Calculated properties

Crystal  Symmetry  Case  Functional  Mean initial-state Al 2p3/2 core-level binding energy [eV]  Site-to-site spread (max − min) of Al 2p3/2 binding energies in the initial-state approximation [eV]
cubic NbMo$_{2}$Al  Fm$\bar{3}$m  element: Al  r²SCAN, initial state alone  71.13  0.00